Calculated properties

monoclinic Zn17Zr17TaN36 in Cm was studied in r²SCAN, where its magnetic moment per atom equals 0.00 μB per atom.
Experimentally, Fe2O3 (hematite, R-3c) has a Young's modulus of 275 GPa. Experimentally, Fe2O3 (trigonal, R-3c) has a shear modulus of 93 GPa (polycrystal, 293 K, isotropic average from single-crystal data). orthorhombic Fe2O3 in Cmc2_1 was studied in r2SCAN+U, where its shear modulus of elasticity equals 22 GPa and its E-modulus equals 60 GPa.
Within r2SCAN+rVV10, tetragonal HfTiGe2AsTe in P4/nmm is found to have a magnetic moment per atom of 0.00 μB per atom.
GaAlSe3 in P31c was studied in r2SCAN+rVV10, where its formation energy equals -0.82 eV per atom.